| compound | space group | theory | remark | energy of formation [eV per atom] |
|---|---|---|---|---|
| K$_2$TiBr$_4$Cl$_2$ | I4/mmm | r2SCAN+rVV10 | - | -2.0 |
| Ti$_3$Mo$_2$Cu | P4/mmm | PBEsol | - | -0.1 |
| Pt8Ga | I4/mmm | PET-OMat-S (machine-learned potential) | - | -0.2 |
| RbLiCdO$_2$ | P3m1 | MS-PBEl | doubtful: the cell isn't fully relaxed | -1.2 |